{"compound": "Cl-modified Cu(100) (7.9 Cl nm⁻² added to the bare surface)", "system": "recoil ejection of CuCl from the surface, outward normal recoil on the CuCl moiety as a whole, bridging ligands shared with neighbours included, surface coordination 8 Cu-Cu/1 Cu-Cl/3 Cl-Cu, Cu 1.66 Å down from the highest atom, 1.01 nm² surface cell, 0 K", "method": "PBEsol on r2SCAN geometries", "remark": "the same calculation in r2SCAN missed its lab check on differences between elements' cohesive energies", "frozen-atom removal energy (to take neutral CuCl far away with every atom frozen) [eV]": 4.85}
{"compound": "(100) surface of TiN, initially bare, with 5.6 oxygen atoms added per square nanometer", "system": "recoil ejection of TiO2 from the surface, whole-group outward normal kick of TiO2 (shared ligands counted), surface bonds 2 Ti-N + 2 O-Ti, Ti depth 1.04 Å below the highest atom, 0.71 nm² cell at 0 K", "method": "PBEsol on r2SCAN geometries", "remark": "not checked against measurements", "frozen-atom removal energy (to take neutral TiO2 far away with every atom frozen) [eV]": 11.74}
{"compound": "m-HfO2(-111) + 10.7 HCl nm⁻² (added to the bare surface)", "system": "recoil ejection of HCl from the surface, non-covalently held HCl, kicked as one body along the outward surface normal, Cl depth 2.95 Å from the topmost atom, 1.31 nm² cell, 0 K", "method": "HSE06 on r2SCAN geometries", "remark": "not checked against measurements", "frozen-atom removal energy (to take neutral HCl far away with every atom frozen) [eV]": 0.28}
{"compound": "initially bare W(110), then modified (added Cl: 1.2 per nm²)", "system": "recoil ejection of WCl from the surface, kick along the outward normal to the group WCl as a whole with ligands that it shared with its neighbours, which has 10 W-W and 2 Cl-W bonds to the surface and whose W lies 1.91 Å below the highest atom, 0.85 nm² cell at 0 K", "method": "r2SCAN+rVV10 on r2SCAN geometries", "remark": "the same calculation in r2SCAN missed its lab check on differences between elements' cohesive energies", "frozen-atom removal energy (to take neutral WCl far away with every atom frozen) [eV]": 11.33}
{"compound": "(0001) surface of α-quartz SiO2, originally bare and siloxane-terminated, then dosed with 3.5 HCl per nm²", "system": "recoil ejection of H from the surface, T = 0 K, cell area A = 1.44 nm², outward recoil ⊥ surface, outermost H bound to 1 surface O", "method": "HSE06 on r2SCAN geometries", "remark": "not checked against measurements", "frozen-atom removal energy (to take neutral H far away with every atom frozen) [eV]": 5.48}
{"compound": "initially clean Si(100)-p(2×2) (asymmetric dimers) with 6.8 HCl/nm² added", "system": "recoil ejection of Cl from the surface, T = 0 K, cell area A = 1.18 nm², outward recoil ⊥ surface, outermost Cl bound to 1 surface Si", "method": "RPBE on r2SCAN geometries", "remark": "the same calculation in r2SCAN missed its lab check on differences between elements' cohesive energies", "frozen-atom removal energy (to take neutral Cl far away with every atom frozen) [eV]": 4.13}
{"compound": "bare Co(0001)", "system": "recoil ejection of Co from the surface, kick along the outward normal to the Co atom, which has 9 Co-Co bonds to the surface and is outermost, 0.63 nm² cell at 0 K", "method": "r2SCAN+rVV10 on r2SCAN geometries", "remark": "the same calculation in r2SCAN missed its lab check on differences between elements' cohesive energies", "frozen-atom removal energy (to take neutral Co far away with every atom frozen) [eV]": 6.25}
{"compound": "Cl-modified Mo(100) (1.3 Cl nm⁻² added to the bare surface)", "system": "recoil ejection of Cl from the surface, topmost Cl, bonded to 2 Mo atoms of the slab, initial velocity along the outward normal, 0.79 nm² supercell, T = 0 K", "method": "r2SCAN+rVV10 on r2SCAN geometries", "remark": "the same calculation in r2SCAN missed its lab check on differences between elements' cohesive energies", "frozen-atom removal energy (to take neutral Cl far away with every atom frozen) [eV]": 4.77}